InSbO3 (No. 160), (11-20) surface plane, t_film = 8.9 Å by MACE-MPA-0 (machine-learned potential) -> surface formation energy 0.71 J/m²
Sc2Mn2Ga2C (No. 12), (1 0 0) surface plane, t_film = 4.3 Å by r2SCAN+rVV10 (remark: doubtful: it includes the strain energy of another functional's geometry) -> surface formation energy 1.67 J/m²
HgZnSeTe (No. 31), (1 0 0) surface plane, t_film = 8.5 Å by r2SCAN+SOC -> surface formation energy 0.19 J/m²
Nb3WMo8 (Immm), (001) surface, 4.7 Å film by PBEsol -> surface formation energy 3.84 J/m²
V3Zn2N (No. 213), (0 0 1) surface plane, t_film = 4.9 Å by AM05 (remark: doubtful: it includes the strain energy of another functional's geometry) -> surface formation energy 3.28 J/m²
Mg4ZnIn5 (No. 123), (1 1 0) surface plane, t_film = 8.9 Å by PBEsol -> surface formation energy 0.66 J/m²
KLuO2 (No. 166), (11-20) surface plane, t_film = 10.1 Å by r²SCAN -> surface formation energy 1.27 J/m²
HfZr4Zn (No. 123), (1 1 0) surface plane, t_film = 8.9 Å by r2SCAN+SOC (remark: doubtful: it includes the strain energy of another functional's geometry) -> surface formation energy 1.64 J/m²
CaLaRh4In2 (No. 187), (11-20) surface plane, t_film = 9.1 Å by PBEsol -> surface formation energy 1.19 J/m²
Rh4CoNi4 (No. 139), (1 1 0) surface plane, t_film = 10.8 Å by PET-OMat-S (machine-learned potential) -> surface formation energy 2.26 J/m²
RbIn4I5 (I4/m), (110) surface, 7.7 Å film by HSE06 -> surface formation energy 0.07 J/m²
Cs3VO2S2 (No. 44), (1 0 0) surface plane, t_film = 6.5 Å by PBEsol (remark: doubtful: the cells may differ in a second way, such as a distortion that only some of them made, so their differences needn't come from the stated change) -> surface formation energy 0.06 J/m²
MgIn2Po4 (No. 121), (1 0 1) surface plane, t_film = 5.7 Å by PET-MAD-S 1.6 (machine-learned potential) -> surface formation energy 0.23 J/m²
Tl2CdGeSe4 (No. 121), (0 0 1) surface plane, t_film = 16.7 Å by PET-OMAD-S (machine-learned potential) -> surface formation energy 0.69 J/m²
CdHg2STe2 (No. 36), (1 0 0) surface plane, t_film = 13.3 Å by r²SCAN -> surface formation energy 0.12 J/m²
Cd5S4Te (No. 119), (1 0 0) surface plane, t_film = 4.2 Å by PBEsol -> surface formation energy 0.32 J/m²